Calculated properties

## Ge(100)-(2×1), with one OH and one H on each dimer, and every OH on the same side of the row, Si atom (in C4H13N2Si; bonded to H and 2 N, and to O of the surface) of the adsorbed product of the step O-H* + SiH(NMe2)3 → O-SiH(NMe2)2* + HNMe2, coverage 0.78 per nm²
r²SCAN ΔSCF on r²SCAN+rVV10 geometries results
remark: its lab check passed, but had no case like this; the product may have lower forms
Si 2p3/2 BE (vs. E_vac of the adsorbate-free surface, one-point calibration to experiment): 105.74 eV

## reaction 1/2 [RhCl(PF3)2]2(g) + 1/10 Si2H6(g) → Rh(s) + 2 PF3(g) + 1/5 SiCl2(g) + 3/5 HCl(g)
ωB97M-V with measured sublimation enthalpies results
remark: this method missed its lab check
ΔHr at 298 K: 0.59 eV